| Compound | Symmetry | System | Method | Remark | Result |
|---|---|---|---|---|---|
| Pb1 Se2 Te2 Zn3 | Amm2, No. 38 | - | BLYP | - | harmonic mean of the directional hole effective masses 0.613 m₀ |
| Hf1 Ir2 Y1 | P4/mmm, No. 123 | - | LDA | - | electronic density of states near the Fermi level (within about 0.2 eV) 0.618 states/eV per atom; average vF 3.873 10⁵ m/s |
| B3N2P | Imm2 | -1% biaxial strain in the (100) plane | r²SCAN | without LO-TO splitting | highest optical phonon frequency at Γ 1039 1/cm |
| Ga1 Sb1 | - | +2.4% equibiaxial strain in (111) | LDA | - | V/N 29.2 Å3/atom |
| Au1 Cl2 Cs4 H1 | P2/m, No. 10 | - | r²SCAN | - | theoretical E_gap 2.71 eV |
| Al4 Ti3 W1 | C2, No. 5 | - | PBEsol | - | Debye temperature from elastic constants 382.6 K |
| HfV5W2 | I4/mmm | - | PBEsol | - | elastic stiffness constant C33 307.8 GPa; elastic stiffness constant C44 42.22 GPa; Voigt-Reuss-Hill Poisson ratio ν_VRH 0.379; longitudinal wave velocity of the polycrystalline aggregate 4.959 km s⁻¹; polycrystalline shear wave velocity 2.192 km s⁻¹; Debye temperature from elastic constants 302.0 K |
| Al3 Fe1 Mn1 Zn1 | I4/mmm, No. 139 | using the MnFeAgAl₃ cell parameters | HSE06 | - | theoretical E_gap 0.00 eV |
| Mo1 O6 Ti1 V2 | R3, No. 146 | - | r²SCAN | doubtful | maximum atom-resolved spin moment 1.724 μ_B |
| Cu1 K1 O1 | I4/mmm, No. 139 | under biaxial strain of +3% in the (001) plane, other dimensions fixed | HSE06 | - | theoretical E_gap 2.71 eV |
| B2 NiMn | - | - | HISS | without LO-TO splitting | highest optical phonon frequency at Γ 261 1/cm |
| Fe2 Ni3 Pt1 | P4/mmm, No. 123 | - | r²SCAN | - | elastic stiffness constant C13 180.0 GPa; elastic stiffness constant C33 266.2 GPa; elastic stiffness constant C44 104.0 GPa; maximum atom-resolved spin moment 3.069 μ_B; Voigt-Reuss-Hill Poisson ratio ν_VRH 0.344; longitudinal wave velocity of the polycrystalline aggregate 5.191 km s⁻¹ |
| In4 Mg1 O8 Zn1 | R3m, No. 160 | - | PET-MAD-S 1.6 (machine-learned potential) | - | lowest optical-branch frequency at the BZ center (negative for an imaginary mode) 93.14 1/cm; mean κ_lat (T = 300 K) 14.42 W/(m·K); lattice contribution to the thermal conductivity normal to the c axis at 300 K 14.57 W/(m·K); lattice thermal conductivity in the c direction at 300 K 14.13 W/(m·K); isotropic average of the lattice thermal conductivity tensor at 300 K in the absence of isotopic disorder 14.51 W/(m·K) |
| Nb1 Si1 | Pm-3m, No. 221 | - | MACE-MPA-0 (machine-learned potential) | - | E_f -0.24 eV per atom |
| Al2 Ga1 Lu2 N5 | R-3m, No. 166 | uniaxial strain ε = -1.2% along [1-100] | r²SCAN | - | theoretical smallest valence-to-conduction band gap at the same k-point 2.306 eV |
| CaLaRhCo | Amm2 | - | MACE-MPA-0 (machine-learned potential) | doubtful: it relaxed to a cell whose proportions differ from the given one's by over 8% | V/N 23.7 Å3/atom |